First-principles data

an isolated pair of neutral Mn and Zr atoms, lowest electronic state found, head-on collision, by centre-of-mass energy | scalar-relativistic MP2 (remark: not checked against measurements) | distance of closest approach (at 100 eV): 0.988 Å | distance of closest approach (at 300 eV): 0.795 Å | distance of closest approach (at 1000 eV): 0.586 Å | distance of closest approach (at 3000 eV): 0.4059 Å
pair of neutral S and Pd atoms in vacuum, lowest-lying state found, central collision (b = 0), energy in the centre-of-mass frame | scalar-relativistic PBE0 (remark: not checked against measurements) | distance of closest approach (at 1 eV): 1.654 Å | distance of closest approach (at 3 eV): 1.584 Å | distance of closest approach (at 10 eV): 1.437 Å | distance of closest approach (at 30 eV): 1.243 Å | distance of closest approach (at 100 eV): 1.003 Å | distance of closest approach (at 300 eV): 0.789 Å